Simulation summary

optB86b-vdW run on bilayer of α-In2Se3-type In2Te3 (fourfold side down) on α-In2Se3-type In2Te3 (fourfold side up) in AcBbA CbBaC stacking, registry given bottom first, anions in caps (remark: not checked against measurements) finished: ω_shear (rigid layers) = 12.7 cm-1, rigid-layer LBM frequency = 17.5 cm-1